First-principles data

r²SCAN on HSE06 geometries run on zinc-blende SiC, manganese on the silicon site (Mn_Si), 3C polytype, charge -2, spin 5/2, about Td symmetry, nucleus: C with 3 Si at 1.82 Å and 1 Mn at 2.06 Å, 2.06 Å from the atom with the most spin, mean of 4 alike finished: N↑ − N↓ in the atom's Voronoi cell = 0.045 electrons
r²SCAN on HSE06 geometries run on HfSiO4 [I41/amd], F on O's site next to a vacancy of Hf, charge 0, spin 1/2, about C1 symmetry, nucleus: O with 1 Si at 1.61 Å and 2 Hf at 2.13 to 2.27 Å, 2.73 Å from the atom with the most spin (remark: this charge is never the stable one) finished: N↑ − N↓ in the atom's Voronoi cell = 0.034 electrons
HSE06 run on tetragonal SrTiO3 [I4/mcm], Rh on Ti's site, charge +1, spin 1, about C1 symmetry, nucleus: Ti with 6 O at 1.85 to 2.14 Å, 3.99 Å from the atom with the most spin, mean of 2 alike (remark: some of the distortion may be the host's own) finished: N↑ − N↓ in the atom's Voronoi cell = -0.006 electrons, p-projected spin magnetization within the atom's PAW sphere = -0.001 electrons, atomic d spin population ρd (PAW sphere) = -0.006 electrons
r²SCAN on HSE06 geometries run on hexagonal La2O3, oxygen-germanium pair (O_i–Ge_La), charge 0, spin 1/2, about C1 symmetry, nucleus: La with 7 O at 2.37 to 2.67 Å, 2.63 Å from the atom with the most spin (remark: this charge is never the stable one) finished: N↑ − N↓ in the atom's Voronoi cell = -0.002 electrons
DD-PBE0 on HSE06 geometries run on HfZrO4 [Pc, monoclinic], tungsten-lanthanum pair (W_Hf–La_Hf), polar orthorhombic phase, Hf and Zr in alternate (001) planes, charge -2, spin 3/2, about C1 symmetry, nucleus: Zr with 7 O at 2.08 to 2.22 Å, 3.43 Å from the atom with the most spin finished: N↑ − N↓ in the atom's Voronoi cell = 0.010 electrons
HSE06 run on diamond cubic Si [Fd-3m, cubic], vacancy-bismuth pair (V_Si–Bi_Si), charge -1, spin 1, about C3v symmetry, nucleus: Bi with 3 Si at 2.71 Å, part of the defect, 3.27 Å from the atom with the most spin finished: N↑ − N↓ in the atom's Voronoi cell = 0.007 electrons, local s-channel spin population (PAW-sphere projection) = -0.002 electrons, p-projected spin magnetization within the atom's PAW sphere = -0.031 electrons, atomic d spin population ρd (PAW sphere) = 0.018 electrons
r²SCAN on HSE06 geometries run on zinc-blende SiGe [F-43m], Ag on Si's site, an ordered alloy, charge -2, spin 1/2, about C1 symmetry, nucleus: Ag with 4 Ge at 2.44 to 2.49 Å, part of the defect, 2.49 Å from the atom with the most spin finished: N↑ − N↓ in the atom's Voronoi cell = 0.147 electrons
DD-PBE0 on HSE06 geometries run on ferroelectric orthorhombic HfO2, yttrium-tantalum pair (Y_Hf–Ta_Hf), charge -1, spin 1/2, about C1 symmetry, nucleus: Y with 7 O at 2.19 to 2.35 Å, part of the defect, 3.7 Å from the atom with the most spin (remark: the electron may be partly the host's own) finished: N↑ − N↓ in the atom's Voronoi cell = 0.000 electrons
HSE06 run on monoclinic ZrO2 [P2_1/c, monoclinic], scandium-nitrogen pair (Sc_Zr–N_O), charge -1, spin 1/2, on the O site with 4 Zr at a mean 2.21 Å, about C1 symmetry, nucleus: Sc with 6 O at 2.03 to 2.26 Å and 1 N at 2.56 Å, part of the defect, 2.56 Å from the atom with the most spin (remark: this charge is never the stable one) finished: N↑ − N↓ in the atom's Voronoi cell = 0.022 electrons, p-projected spin magnetization within the atom's PAW sphere = 0.003 electrons, atomic d spin population ρd (PAW sphere) = 0.014 electrons
PBEsol on HSE06 geometries run on zinc-blende InP, gallium on the phosphorus site (Ga_P), charge 0, spin 1, about C3v symmetry, nucleus: P with 4 In at 2.53 to 2.56 Å, 4.34 Å from the atom with the most spin, mean of 3 alike (remark: the ground state is unsure) finished: N↑ − N↓ in the atom's Voronoi cell = 0.028 electrons
PBEsol on HSE06 geometries run on wurtzite GaN [P63mc], Pt on Ga's site, charge +2, spin 1/2, about Cs symmetry, nucleus: Pt with 4 N at 1.96 to 1.98 Å, part of the defect and with the most spin finished: N↑ − N↓ in the atom's Voronoi cell = 0.378 electrons
HSE06 run on cassiterite (SnO2), molybdenum on the tin site (Mo_Sn), charge 0, spin 1, about C2h symmetry, nucleus: Sn with 6 O at 2.06 to 2.08 Å, 3.2 Å from the atom with the most spin, mean of 2 alike finished: N↑ − N↓ in the atom's Voronoi cell = 0.014 electrons, local s-channel spin population (PAW-sphere projection) = 0.016 electrons, p-projected spin magnetization within the atom's PAW sphere = 0.005 electrons, atomic d spin population ρd (PAW sphere) = 0.001 electrons, Nf↑ − Nf↓ in the atom's PAW sphere = 0.001 electrons
PBEsol on HSE06 geometries run on wurtzite AlN [P6_3mc, hexagonal], yttrium-titanium pair (Y_Al–Ti_Al), charge -1, spin 1, about Cs symmetry, nucleus: Ti with 5 N at 2.04 to 2.69 Å, part of the defect and with the most spin finished: N↑ − N↓ in the atom's Voronoi cell = 1.310 electrons
DD-PBE0 on HSE06 geometries run on alpha-Al2O3 [R-3c, rhombohedral], hafnium-calcium pair (Hf_Al–Ca_Al), charge +1, spin 1/2, about C1 symmetry, nucleus: Hf with 6 O at 2.00 to 2.07 Å, part of the defect, 5.35 Å from the atom with the most spin finished: N↑ − N↓ in the atom's Voronoi cell = 0.000 electrons
HSE06 run on cubic Y2O3 [Ia-3], Cu on Y's site, charge +2, spin 1, on the Y site with 6 O at a mean 2.28 Å, about C1 symmetry, nucleus: Y with 6 O at 2.18 to 2.36 Å, 2.27 Å from the atom with the most spin (remark: a lower, rearranged state exists) finished: N↑ − N↓ in the atom's Voronoi cell = -0.011 electrons, local s-channel spin population (PAW-sphere projection) = -0.003 electrons, p-projected spin magnetization within the atom's PAW sphere = -0.002 electrons, atomic d spin population ρd (PAW sphere) = -0.017 electrons, Nf↑ − Nf↓ in the atom's PAW sphere = 0.004 electrons
PBEsol on HSE06 geometries run on beta-Si3N4, magnesium-hafnium pair (Mg_Si–Hf_Si), charge -1, spin 1/2, about Cs symmetry, nucleus: Si with 4 N at 1.73 to 1.75 Å, 3.23 Å from the atom with the most spin, mean of 2 alike finished: N↑ − N↓ in the atom's Voronoi cell = 0.001 electrons